Simulation summary

crystal & space group & system & theory & remark & result & lab value \\
\hline
Nb4Al & Fmmm & - & DFT (PBEsol) & - & atomic volume 17 Å³/atom & - \\
GdScP$_{2}$ & R$\bar{3}$m & - & DFT (r2SCAN) & - & ΔE$_{f}$ -1.7 eV atom⁻¹ & - \\
In$_{5}$GaSb$_{6}$ & P3m1 & at 8 GPa & DFT (r2SCAN) & - & atomic volume 30 Å³/atom & - \\
CoRu2Au & P4/mmm & - & DFT-LDA & - & computed energy band gap 0.0 eV & - \\
C$_{6}$H$_{4}$Br$_{2}$O$_{2}$S & Pc & +1% biaxial strain in the (001) plane & PET-MAD-S 1.6+D3(BJ) (machine-learned potential) & - & strain-induced change in total energy 0.157 meV per atom; average in-plane stress (tensile positive) 0.204 GPa & - \\
Ta$_{4}$Pd & I4/m & at 2.5 GPa & hybrid DFT (HSE06) & - & atomic volume 17 Å³/atom & - \\
Co$_{3}$Cu$_{3}$Sn$_{2}$ & Pmmm & -2% uniaxial strain along [010] & DFT (PBEsol) & - & near-Fermi-level density of states (DOS, window half-width ≈ 0.2 eV) 0.914 states/eV per atom; spin polarization P close to the Fermi level -43.05 %; highest spin magnetic moment among all atomic sites 0.698 Bohr magnetons; strain-induced change in total energy 1.420 meV per atom; uniaxial stress (tension positive) -1.948 GPa & - \\
VRuCoGa & P4mm & - & DFT (r2SCAN) & - & lattice parameter a 2.972 Å; c lattice constant 5.740 Å; mass per unit volume 9.190 g/cm³; ⟨d$_{NN}$⟩ 2.507 Å & - \\
Ru$_{3}$Ni$_{2}$Co$_{2}$ & R$\bar{3}$m & on the lattice of Ru3Rh2Co2 & DFT (r2SCAN) & - & magnetic moment per atom 0.8 μ_B/atom & - \\
BaCa$_{2}$Cu$_{2}$Si$_{2}$ & R$\bar{3}$m & - & MACE-MPA-0 (machine-learned potential) & - & G$_{H}$ 17.57 GPa; VRH Young's modulus 42.95 GPa; second-order elastic constant C$_{11}$ 71.52 GPa; second-order elastic constant C$_{12}$ 13.01 GPa; second-order elastic constant C$_{13}$ 13.36 GPa; second-order elastic constant C$_{33}$ 29.26 GPa & - \\
Cu$_{2}$ZnCl$_{4}$ & I$\bar{4}$2m & - & GFN1-xTB (tight binding) & - & computed minimum direct band gap 2.739 eV & - \\
KLaHfTiO$_{6}$ & F$\bar{4}$3m & - & MACE-MPA-0 (machine-learned potential) & - & ΔE$_{f}$ -3.3 eV atom⁻¹ & - \\
C$_{6}$H$_{2}$B$_{2}$Cl$_{2}$O$_{4}$ & P$\bar{1}$ & at 6 GPa & rVV10 & - & lowest zone-center optical phonon frequency (negative if imaginary) 111.1 1/cm & - \\
SrZnO$_{2}$ & R$\bar{3}$m & - & MACE-MPA-0 (machine-learned potential) & - & lowest zone-center optical phonon frequency (negative if imaginary) 123.6 1/cm & - \\
Mg$_{3}$Y$_{2}$O$_{6}$ & R3m & - & DFT (PBEsol) & - & m$_{e}$* 0.47 m0 & - \\
Sn$_{2}$Te & P6$_{3}$/mmc & - & r2SCAN+SOC & - & atomic volume 30 Å³/atom & - \\
ordered SrAgP$_{0.5}$Sb$_{0.5}$ & P$\bar{6}$m2 & at 1.5 GPa & DFT (r2SCAN) & - & atomic volume 25 Å³/atom & - \\
Hf$_{2}$Si & I4/mcm & - & DFT (PBEsol) & - & second-order elastic constant C$_{33}$ 285.2 GPa; second-order elastic constant C$_{44}$ 126.6 GPa; Poisson's ratio (Voigt–Reuss–Hill average) 0.214; longitudinal acoustic velocity (polycrystalline average) 4.963 km s⁻¹; transverse sound velocity v$_{t}$ of the polycrystalline aggregate 2.995 km s⁻¹; Debye temperature (elastic) 375.0 K & - \\
PtAuBi$_{2}$ & P$\bar{3}$m1 & - & rMS-RPBEl & - & atomic volume 24 Å³/atom & - \\
Sr2ZnPBi & P21/m & - & DFT (PBEsol) & doubtful: the gap is so narrow that the bands may be inverted & m$_{e}$* 0.48 m0 & - \\
RbVP$_{2}$O$_{8}$ & C2/m & - & AM05 & - & ΔE$_{f}$ -2.2 eV atom⁻¹ & - \\
MgPt$_{2}$Ga & Fm$\bar{3}$m & - & DFT (r2SCAN) & doubtful: the cell is unstable against strain in DFT & second-order elastic constant C$_{11}$ 116.6 GPa; second-order elastic constant C$_{12}$ 192.2 GPa; second-order elastic constant C$_{44}$ 74.89 GPa & - \\
3C-SiC & F-43m & +2% biaxial strain in the (111) plane, other dimensions held & DFT (PBEsol) & - & lowest zone-center optical phonon frequency (negative if imaginary) 746.0 1/cm; mean electronic dielectric constant ε$_{∞}$ 7.164; direction-averaged n(0) 2.676; double refraction (n$_{e}$ − n$_{o}$) -0.030 & unstrained SiC (3C, F-43m): electronic permittivity = 6.52 (300 K), refractive index = 2.639 (at 633 nm, 300 K, electro-optic coefficient measurement); unstrained SiC (moissanite, P63mc): size of the birefringence = 0.043 (synthetic) \\
Pt$_{3}$AgCu$_{4}$ & Pmm2 & -3% uniaxial strain along [010] & optB88-vdW & - & computed energy band gap 0.0 eV & - \\